1. silicon dangling bond with three oxygen back bonds near the interface between SiO₂ and the polar surfaces of 4H-SiC, 4.6 Å into the amorphous SiO2 from interface 1, the Si face, (0001), of 4H-SiC against SiO2, total charge +1, reaction: Si-H → bare Si + H on a nearby anion: HSE06 (remark: one path at one site in one model; this method missed its lab check) energy of the transition state relative to the neutral passivated site alone and a hole at the valence edge of 4H-SiC 2.54 eV